GaCuY₂ (Fm3̄m), (110)-oriented surface, film thickness 4.9 Å by DFT-LDA -> density of states within about 0.2 eV of the Fermi level 0.969 states/eV per atom
RuIr3 (Pm-3m) by DFT-LDA -> density of states within about 0.2 eV of the Fermi level 0.957 states/eV per atom, mean Fermi velocity 6.591 10⁵ m/s